Simulation summary

* hexagonal Ru (P6_3/mmc), interstitial-substitutional N-S pair (S on the Ru site), separated by 4.33 Å, 1 host atom adjacent to both, 5 Ru around N, 96-site supercell: r2SCAN S off-site displacement 0.52 Å